Pb2SnTiO6 [Fm-3m], -0.75% biaxial strain in the (001) plane by DFT-PBE -> conduction-band effective mass 0.27 m0
LiSbO2 [R-3m, no. 166] by PBE+D3(BJ) -> conduction-band effective mass 0.36 m0
vacancy-ordered double perovskite Cs2TeCl6 [Fm-3m, no. 225], under uniaxial strain of -1.5% in the [110] direction, other dimensions fixed by DFT (LDA) (remark: doubtful) -> conduction-band effective mass 0.47 m0
CuCo4AlSe8 [F-43m, no. 216], -0.5% axial strain in the [111] direction by DFT-PBEsol (remark: doubtful: the gap is so narrow that the bands may be inverted) -> conduction-band effective mass 0.39 m0
Cs3ZnBr5 [I4/mcm, no. 140], -3% (001) biaxial strain by DFT-r2SCAN -> conduction-band effective mass 0.41 m0
TiRuO3 [R3c, no. 161] by GLLB-SC -> conduction-band effective mass 1.88 m0
In8Te2Se3S3 [Cm, no. 8] by PBEsol+D3(BJ) -> conduction-band effective mass 0.09 m0
Ca2Sb2Te5 [P-3m1, no. 164] by PBE+D3(BJ) -> conduction-band effective mass 0.15 m0
B-Ta2O5 [C2/c], at 6 GPa by DFT-PBEsol -> conduction-band effective mass 1.39 m0
ScInO3 [R32], +1% biaxial strain in the (0001) plane by optB86b-vdW -> conduction-band effective mass 0.35 m0
PbTiBr6, sheet, +0.8% uniaxial strain along a shortest lattice vector by GLLB-SC -> conduction-band effective mass 5.04 m0
cubic CsGeBr3 [Pm-3m, no. 221] by DFT-PBE -> conduction-band effective mass 0.14 m0
ScBN2 [Cm], at 12 GPa by rev-vdW-DF2 (remark: doubtful: the gap is so narrow that the bands may be inverted) -> conduction-band effective mass 0.71 m0
HgSnS2 [R3m, no. 160] by rev-vdW-DF2 (remark: doubtful) -> conduction-band effective mass 0.83 m0
Mg2CdHg2Te5 [I-4m2, no. 119], -1.5% (110) biaxial strain by DFT-PBE -> conduction-band effective mass 0.07 m0
MgSn3Zn2O6 [Pm] by revPBE+D3(BJ) (remark: doubtful) -> conduction-band effective mass 0.82 m0
BaPbHf2O6 [Cm] by DFT-PBEsol (remark: doubtful: it relaxed to a cell whose proportions differ from the given one's by over 8%) -> conduction-band effective mass 0.95 m0
Mg4CBr4 [I4/mmm, no. 139] by GLLB-SC -> conduction-band effective mass 0.21 m0
19H-SiC, (11-20) plane strained biaxially by +2.25%, remaining dimensions unchanged by GFN1-xTB (tight binding) -> conduction-band effective mass 0.64 m0; vs experiment: unstrained SiC (phase not stated): electron mass = 0.6 m_e (mean value)
Li2TiO3 [C2/c, no. 15], -1.6% (001) biaxial strain by optB88-vdW -> conduction-band effective mass 1.02 m0
CdZn5Te6 [C222] by GLLB-SC -> conduction-band effective mass 0.08 m0
CaCdB4H16 [Cmm2, no. 35] by DFT-PBEsol -> conduction-band effective mass 1.02 m0
Sr2HfSnO6 [I4/m, no. 87], under uniaxial strain of -3% in the [110] direction, other dimensions fixed by DFT-PBE -> conduction-band effective mass 0.39 m0
AuCl [P4_2/ncm, no. 138] by PBE+D3(BJ) (remark: doubtful) -> conduction-band effective mass 0.81 m0